First-principles data

1. Mg$_7$In in No. 12, neutral N$_{\mathrm{i}}$, 32 atoms per supercell: TASK density of states within about 0.4 eV of the Fermi energy 0.317 states/eV per atom
2. LaRh$_2$P$_2$ in No. 67, Y$_{\mathrm{La}}$, 1 in every 6 substituted: MACE-MPA-0 (machine-learned potential) ΔE$_{sub}$ 0.30 eV
3. Ti4CSb2P in P-3m1, Pb substituting for Sb, 1 in 8: vdW-DF-cx density of states within about 0.4 eV of the Fermi energy 0.630 states/eV per atom
4. TiAgIn in No. 194: MVS density of states within about 0.2 eV of the Fermi energy 0.938 states/eV per atom
5. Pd$_3$Cu, thin film exposing the (0001) face, thickness ~9 Å, Mn replacing the outermost Cu atoms: DFT-HSE06 computed band-gap energy 0.00 eV
6. Cr$_4$AgZnS$_8$ in No. 119, neutral Cr$_{\mathrm{S}}$ (next to 3 Cr and 1 Zn), 28 atoms per supercell: DFT-HSE06 density of states within about 0.4 eV of the Fermi energy 0.047 states/eV per atom, electron spin polarization in an energy window around E$_F$ 98.46 %, total spin magnetic moment of the cell 30 μ_B, maximum spin magnetic moment on a single atom 3.725 μ_B
7. CsRbGeCl$_3$Br in No. 38: GAM (remark: doubtful: the cell and its end members may not have kept one structure) mixing enthalpy with respect to I4mm Cs$_2$GeCl$_3$Br and I4mm Rb$_2$GeCl$_3$Br 1.792 meV per atom
8. Cu$_4$SnSb in No. 216: DFT-r2SCAN a 7.214 Å
9. CdPd$_3$O$_4$ in No. 223: DFT-PBEsol density of states within about 0.4 eV of the Fermi energy 0.201 states/eV per atom
10. InAsS in P21/m: DFT-PBEsol a 3.945 Å, cell length b 3.837 Å, unit cell dimension c 8.413 Å
11. Ta$_3$Mo$_2$(110) surface in No. 139, film thickness 9.1 Å: r²SCAN+SOC (remark: doubtful: it includes the strain energy of another functional's geometry) γ$_{surf}$ 2.76 J/m2
12. MoCr$_4$ in No. 87, neutral Va$_{\mathrm{Mo}}$, Mo-rich case, periodic cell with 25 atoms: r²SCAN+SOC (remark: doubtful: it includes the strain energy of another functional's geometry) E$_{form}$ 3.23 eV
13. InGa$_2$BAs$_4$(010) surface in No. 8, film thickness 3.9 Å: HSE03 computed direct gap E$_g$,dir 2.123 eV
14. Li$_3$RuO$_4$ in No. 13: vdW-DF2 maximum spin magnetic moment on a single atom 1.709 μ_B
15. Ta12RhAuSb2 in Pmm2: AM05 (remark: doubtful: it includes the strain energy of another functional's geometry) mixing enthalpy with respect to P-4m2 Ta$_6$RhSb and P-4m2 Ta$_6$AuSb -1.718 meV per atom
16. Fe$_3$Co$_4$NiB$_4$ in No. 35: DFT-PBEsol density of states within about 0.4 eV of the Fermi energy 0.893 states/eV per atom, electron spin polarization in an energy window around E$_F$ -34.18 %, maximum spin magnetic moment on a single atom 1.860 μ_B
17. TaC in P-62m: vdW-DF-C09 computed band-gap energy 0.00 eV
18. Pt$_3$Sn$_4$ in No. 12: DFT-PBEsol density of states within about 0.2 eV of the Fermi energy 0.322 states/eV per atom, Voigt–Reuss–Hill shear modulus 38.49 GPa, E$_{Hill}$ 104.2 GPa, polycrystalline Poisson's ratio ν (Hill average) 0.354, polycrystalline longitudinal sound velocity 3.728 km/s, S-wave velocity of the polycrystalline material 1.772 km/s
19. RbZnP in P-6m2, (11-20) surface, 6.1 Å film: DFT (LDA) E$_{vac}$ − E$_{CBM}$ 2.76 eV
20. Mo$_2$CoNi in No. 139, neutral Mo$_{\mathrm{Co}}$, supercell size: 32 atoms, reference: pure elements: DFT-HSE06 (remark: doubtful: it includes the strain energy of another functional's geometry) E$_{form}$ 0.65 eV
21. Rb$_2$LiAlH$_6$ in No. 164, neutral F$_{\mathrm{i}}$, supercell size: 60 atoms, reference: pure elements: DFT-r2SCAN E$_{form}$ -3.35 eV
22. Ca$_2$Pd$_3$Zn in No. 166, Zr$_{\mathrm{Ca}}$, 1 in every 8 substituted: r²SCAN+SOC density of states within about 0.4 eV of the Fermi energy 0.438 states/eV per atom
23. SrMnSi in No. 129: DFT-PBEsol volume per atom 23.1 Å3/atom
24. Sc$_4$C$_2$SbTe(11-20) surface in No. 187, film thickness 3.4 Å: DFT-PBEsol γ$_{surf}$ 1.01 J/m2